Calculations on an arsenic atom occupying a sulfur lattice site (next to 2 Ac, 1 La and 3 Rb) in Rb$_{2}$AcLaS$_{4}$ (space group P2/m, No. 10) (1 in 16) with r²SCAN+D4 yield a net spin magnetization integrated over the cell of 1 Bohr magnetons and a largest on-site spin moment of 0.603 Bohr magnetons.

Calculations on Na substituting for Ba in Ba2LaRuO6 (space group P-1) (1 in 6) with DFT (PBEsol) (remark: not the ground state; doubtful: the cell isn't fully relaxed) yield a net spin magnetization integrated over the cell of 2.743 Bohr magnetons and a largest on-site spin moment of 1.415 Bohr magnetons.

Calculations on Br substituting for S (next to 1 Pb, 3 Rb and 2 Th) in Rb2ThPbS4 (space group P2/m) (6.25% Br) with DFT (PBEsol) (remark: doubtful: the moment doesn't fit the electron count, so bands are partly filled on this k-mesh) yield a net spin magnetization integrated over the cell of 0.667 Bohr magnetons and a largest on-site spin moment of 0.053 Bohr magnetons.

With DFT (PBEsol), we obtain for a hafnium atom occupying an indium lattice site in MgInAlTe$_{4}$ (space group I$\bar{4}$, No. 82) (1 in 5) a net spin magnetization integrated over the cell of 0.943 Bohr magnetons and a largest on-site spin moment of 0.426 Bohr magnetons.

Calculations on a neutral arsenic-site vacancy in ordered InP$_{0.5}$As$_{0.5}$ (space group P3m1, No. 156) (36-atom cell) with BLYP (remark: doubtful) yield a net spin magnetization integrated over the cell of 0.001 Bohr magnetons and a largest on-site spin moment of 0.000 Bohr magnetons.

With PBEsol+U, we obtain for Cl substituting for O in Ba2UNiO6 (space group Fm-3m) (1 in 18) a net spin magnetization integrated over the cell of 7 Bohr magnetons and a largest on-site spin moment of 1.453 Bohr magnetons.

With DFT (PBEsol), we obtain for a sulfur atom occupying a chlorine lattice site in cesium silver indium chloride (space group I4/mmm, No. 139) (1 in 18) a net spin magnetization integrated over the cell of 0.992 Bohr magnetons and a largest on-site spin moment of 0.452 Bohr magnetons.

Calculations on P substituting for O (next to 3 Al and 1 Mg) in Mg2GaAl3O8 (space group R3m) (1 in 32) with r2SCAN meta-GGA yield a net spin magnetization integrated over the cell of 1 Bohr magnetons and a largest on-site spin moment of 0.432 Bohr magnetons.

With r2SCAN meta-GGA, we obtain for a molybdenum atom occupying a bismuth lattice site in kusachiite (copper bismuthate) (1 in 8) (remark: not the ground state) a net spin magnetization integrated over the cell of 1 Bohr magnetons and a largest on-site spin moment of 0.415 Bohr magnetons.

With DFT (PBEsol), we obtain for a neutral Mg vacancy (site 2 of 2) in MgCd2S3 (space group Cm) (36-atom cell) (remark: doubtful: the moment doesn't fit the electron count, so bands are partly filled on this k-mesh) a net spin magnetization integrated over the cell of 1.254 Bohr magnetons and a largest on-site spin moment of 0.190 Bohr magnetons.

Calculations on a vanadium atom occupying a titanium lattice site (site 1 of 2) in TiSi$_{3}$C$_{4}$ (space group P3m1, No. 156) (25% V) with LAK yield a net spin magnetization integrated over the cell of 1 Bohr magnetons and a largest on-site spin moment of 0.799 Bohr magnetons.

Calculations on a gallium atom occupying a magnesium lattice site in Mg$_{2}$AgInS$_{4}$ (space group I$\bar{4}$2m, No. 121) (1 in 10) with DFT (PBEsol) (remark: doubtful: the moment doesn't fit the electron count, so bands are partly filled on this k-mesh) yield a net spin magnetization integrated over the cell of 0.749 Bohr magnetons and a largest on-site spin moment of 0.122 Bohr magnetons.